DFT results

When TiVO4 (P21) is calculated with r²SCAN+U, the formation enthalpy is -2.81 eV per atom. We ran r²SCAN+rVV10 on Tl2SnS3 (C2/m) and found that its formation enthalpy is -0.50 eV per atom. We ran r²SCAN on SrCdSi (P63/mmc) and found that its formation enthalpy is -0.44 eV per atom. When orthorhombic Li2HgGeSe4 (Pmn21) is calculated with r²SCAN+rVV10, the formation enthalpy is -0.75 eV per atom. We ran GGA-PBE on monoclinic Zr4GeAsTe4 (P2/m) and found that its formation enthalpy is -0.94 eV per atom. We ran r²SCAN on tetragonal Ca2H(BH4)3 (I-4m2) and found that its formation enthalpy is -0.38 eV per atom. We ran r²SCAN on tetragonal KIrO4 (I41/a) and found that its formation enthalpy is -0.93 eV per atom. When orthorhombic Ti3Sn (Cmcm) is calculated with GGA-PBE, the formation enthalpy is -0.30 eV per atom.